Task: estimate the DFT-r2SCAN result for the substitutional Mo-P pair (both on Cu sites) in Cu (copper) (space group Fm-3m) (108-site supercell, 2.43 Å apart, on lattice sites 2.53 Å apart, sharing 4 host neighbours).
Answer: relaxation volume change ΔV_rel on pairing -0.1 Å^3, maximum host-atom displacement 0.12 angstrom, Bader charge on Mo 0.59 e, shortest molybdenum-copper distance 2.58 angstrom, distance of the molybdenum atom from its nominal lattice position 0.13 angstrom and Bader charge on P -0.58 e

Q: What does harmonic transition-state theory on r2SCAN+rVV10//rev-vdW-DF2 give for the dissociation of adsorbed CH2C into adsorbed CHC and H on the Al/Ni-terminated NiAl(110) surface (remark: the same calculation in rev-vdW-DF2 missed its lab check on barriers)?
A: The log10 k_f(200 °C) in s⁻¹ is 5.3, the log10 k_f(300 °C) in s⁻¹ is 6.6, the log10 k_f(400 °C) in s⁻¹ is 7.5 and the log10 k_b (s⁻¹ per site, unit coverages) at 300 °C is 5.7.

Task: estimate the HSE06 on r2SCAN geometries result for the nearest metal to an H on metal at interstitial H (charge -1) in amorphous 2:1:1 indium-gallium-zinc oxide (remark: such values missed their lab check; a learned potential made the glass; some sites include a lasting rearrangement of the glass; most sites probably have a lower form).
Answer: max abs(C_Q) of ⁷¹Ga for 7 sites with Ga as that atom 29.5 MHz, 1σ scatter in the magnitude of C_Q(⁷¹Ga) over 7 sites occupied by Ga 9.8 MHz, size of the quadrupole coupling C_Q of ⁷¹Ga (mean over the 3 sites where it's bonded to 3 O and 1 H) 24.2 MHz and size of the quadrupole coupling C_Q of ⁷¹Ga (mean over the 4 sites where it's bonded to 4 O and 1 H) 11.0 MHz

Task: estimate the PW6B95-D3(BJ)//ωB97X-D3(BJ) result for the gas-phase ligand-exchange reaction IrCl(CO)3 + Al(CH3)3 → Ir(CH3)(CO)3 + Al(CH3)2Cl (remark: not checked against measurements).
Answer: ΔH_rxn at 298 K -53.2 kJ/mol

Q: What does LAK on r2SCAN geometries give for an O atom (neighbours Ga at 1.83 Å (which has 3 O), Zn at 1.91 Å (5 O), Zn at 1.97 Å (4 O); 3.34 Å from the defect) at an O vacancy (charge +1; the missing O was bonded to 3 Ga; nearest metals Ga at 1.8 Å, Ga at 1.9 Å, Ga at 2.5 Å, Zn at 3.1 Å and Ga at 3.4 Å) in amorphous Ga-Zn oxide (Ga:Zn = 5:1) (remark: not checked against measurements; a learned potential made the glass; this form is never the stable one in HSE06)?
A: The Fermi contact coupling A_iso of ¹⁷O is -47.0 MHz, the ¹⁷O hyperfine principal value (smallest in magnitude) is -35.3 MHz, the intermediate-magnitude principal value of the ¹⁷O hyperfine tensor is -35.6 MHz and the ¹⁷O hyperfine principal value (largest in magnitude) is -70.1 MHz.

Q: What does PBE0-D3(BJ)//ωB97X-D3(BJ) give for the gas-phase dissociative electron attachment e⁻ + AcOnBu → CH3C(O)OCH2⁻ + nPr (parent molecule: butyl acetate) (remark: not checked against measurements)?
A: The thermodynamic energy threshold E_thr at 0 K is 3.21 eV.

Task: estimate the HSE06-D3(BJ)//r2SCAN+rVV10 result for the reaction H2O(g) → OH* + H* (dissociative adsorption; OH goes to the Al rest atom and H to the Al adatom) at an adatom and the nearest rest atom (bare Al and bare Al) on Al-adatom (2 × 2) structure of the clean AlN(0001) surface (1.00 nm² cell) (remark: not checked against measurements).
Answer: adsorption energy E_ads of the reactant (negative = exothermic) -1.83 eV and energy change on forming the product from the separated reactants -2.65 eV

Task: estimate the PBEsol (partly with r2SCAN force constants) + T-matrix and Boltzmann transport result for a N substitutional on As in InAs (indium arsenide) (neutral, 1e20 defects/cm³, 300 K, relaxation-time approximation) (remark: the same calculation in r2SCAN missed its lab check; the host's gap nearly or wholly closes in this functional).
Answer: frequency below which phonons carry 50% of the heat 0.93 THz and phonon mean free path (MFP) at which cumulative κ reaches 50% of the total 340 nm

Q: What does r2SCAN+rVV10 give for one NH3 molecule in fluorosilicate glass (SiOF) with 7% F (modelled as Si36F8O68) (at one cell's lowest site, centred 1.19 Å from the nearest atom of the undisturbed glass, closest contact N to Si 1.97 Å) (remark: not checked against measurements; the glass is a bond-switching model)?
A: The E_sol (vs. free gas, < 0 if bound) is -0.55 eV and the change in zero-point energy on dissolution is 0.17 eV.

Task: estimate the PBEsol on r2SCAN+rVV10 geometries result for a wurtzite ZnO (10-10) slab model (space group P63mc, 6 cation layers, no substrate) (2×1 cell, with 2 × (O replaced by NH) on each face per 34 Å² cell) (remark: not checked against measurements; unsure, as the film's gap is nearly or fully closed in r2SCAN+rVV10; sensitive to the arrangement of H).
Answer: magnitude of the vacuum-level step across the film 0.00 eV

Task: estimate the DFT-r2SCAN result for a P substitutional on O in WO3 (tungsten trioxide) (space group P21/c) (on the 4e site with 2 W neighbours at a mean 1.97 Å) (remark: a lower state may be missing).
Answer: no. of unpaired e⁻ (charge +3) 0.0 and no. of unpaired e⁻ (charge +2) 1

Q: What does BEEF-vdW on rescaled rev-vdW-DF2 geometries give for Si-terminated CoSi2(111) with one Si atom in the surface plane replaced by C (remark: the same calculation in rev-vdW-DF2 missed its lab check on pure metals; the thin clean slab is slightly more stable with its upper planes slid; reference state: a whole plane shifted sideways, so it may depend on the slab's size)?
A: The energy of the impurity at this site relative to the same kind of site 6.1 Å deep (negative means more stable here) is -0.57 eV.

Task: estimate the LC-ωPBE-D3(BJ)/SMD//B3LYP-D4 with no outer waters result for the aqueous conversion of [Zr(OH)(H2O)6]³⁺ (pentagonal bipyramidal, singlet) to [Zr(OH)(H2O)7]³⁺ (dodecahedral, singlet) (balanced by liquid water) (remark: not checked against measurements).
Answer: ΔG°(25 °C) 0.6 kJ/mol

Q: What does DFT-r2SCAN give for an O atom (bonded to 1 In and 2 Ga; 3.57 Å from the defect) at interstitial H (charge -1; as a hydroxyl; nearest metals Ga at 2.5 Å, Zn at 2.6 Å, Ga at 2.6 Å, In at 2.8 Å and Ga at 3.0 Å) in amorphous phase of InGaZnO4 (270 K/ps quench) (remark: such values missed their lab check; a learned potential made the glass; metals trap two of the electrons, and in HSE06 such forms are almost never as stable as charge +1; includes a lasting rearrangement of the glass)?
A: The ¹⁷O NMR quadrupolar coupling parameter C_Q is 5.88 MHz and the electric-field-gradient (EFG) asymmetry η is 0.62.

Q: What does CCSD(T)//PBE0-D3(BJ) give for the gas-phase reaction Ni(dmap)2 + H2 → NiH(dmap) + Hdmap (dmap: 1-dimethylamino-2-propoxo) (remark: not checked against measurements; the saddle lies below the separated products; a ground state's spin is unsure; the products need a change of spin; oxidative addition wasn't searched)?
A: The apparent enthalpy barrier of the single step at 298 K, relative to infinitely separated reactants is 165.3 kJ/mol.

Q: What does r2SCAN+rVV10 + harmonic transition-state theory on rescaled r2SCAN geometries and vibrations give for S hopping between interstitial positions in TiAl (titanium aluminide) (space group P4/mmm) (in the slowest direction, within the (001) plane) (remark: not checked against measurements; run without spin, though r2SCAN would give the crystal moments; most of the impurity would be trapped at vacancies, so a measured diffusivity would be lower)?
A: The log10 of the diffusion coefficient in m²/s at 100 °C is -32.5, the log10 of the diffusion coefficient in m²/s at 400 °C is -20.5, the log10 of the diffusion coefficient in m²/s at 800 °C is -14.9, the effective activation energy of diffusivity, −k_B d(ln D)/d(1/T), at 400 °C is 2.01 eV and the common logarithm of the diffusion frequency factor D₀ in m²/s at 400 °C is -5.5.

Q: What does PBEsol on r2SCAN geometries give for one impact of a neutral 35 eV Ar atom on rearranged form of amorphous SiO2 with F (incident along the normal, on a line that passes 0.56 Å from F 1.4 Å below the top and 0.92 Å from Si 2.3 Å below the top, slab at 0 K) (remark: not checked against measurements; one trajectory, not a mean; a learned potential made the glass)?
A: The ΔE from the pre-impact slab and free projectile to the relaxed slab and everything that left it, at rest is 9.60 eV.

Task: estimate the optB88-vdW//rev-vdW-DF2 result for the reaction H2* + F* → HF* + H* on Mo(110) (remark: not checked against measurements).
Answer: reaction energy at infinite separation of the adsorbed species 0.74 eV

Task: estimate the RPBE//rev-vdW-DF2 result for CH2CC(C)CHCHC(ads) → CH2CCCHCHC(ads) + C(ads) on mixed-terminated (Ni/Si) NiSi(111) (remark: not checked against measurements; the surface itself rearranges).
Answer: reaction energy at infinite separation of the adsorbed species 0.30 eV

Task: estimate the rev-vdW-DF2 result for SiTi3 (space group P42/n).
Answer: phonon cutoff frequency ν_max, excluding LO–TO splitting 397 1/cm, ZPE 0.043 eV per atom and lattice vibrational entropy at T = 298 K per mol of formula units 104.8 J/(mol K)

Q: What does BEEF-vdW on rev-vdW-DF2 geometries give for an ordered monolayer of the thiol C12H26S (R-SH → RS* + ½ H2, R = dodecyl) on bare Ag(111) (4.63 molecules per nm², 1 per cell) (remark: this kind of calculation missed its lab check; without the metal adatoms that real thiolates bind; such changes were mostly too negative)?
A: The work-function modification Δϕ due to the coating is -0.35 eV.

Task: estimate the ωB97X-D3(BJ) result for gaseous SiMe3(NHMe)⁺ (doublet, cation of: trimethyl(methylamino)silane).
Answer: vibrational zero-point energy 4.484 eV

Q: What does LAK with a full core hole on r2SCAN geometries give for an O atom (neighbours Zn at 1.94 Å (which has 4 O), Zn at 1.97 Å (4 O), Zn at 2.13 Å (4 O), In at 2.13 Å (6 O)) in amorphous In-Ga-Zn oxide (In:Ga:Zn = 1:1:4) (defect-free, quenched sample 1, 1 eV broadening, energy scale calibrated to ZnO's measured peak) (remark: such values missed their lab check; a learned potential made the glass)?
A: The O K-edge absorption onset at a cross section of 0.25 Mb is 531.81 eV, the E_centroid (O K-edge XAS, 528–548 eV) is 538.31 eV, the O K-edge XAS peak position (1st of 2 peaks) is 533.8 eV and the energy of the 2nd of 2 maxima in the oxygen K-edge X-ray absorption spectrum is 537.5 eV.

Q: What does HSE06 (partly with r2SCAN force constants) + T-matrix give for Mg at an interstitial site in diamond (carbon) (charge +2) (remark: not checked against measurements; from a small supercell, whose images affect the defect strongly)?
A: The phonon frequency at the scattering resonance is 11 THz.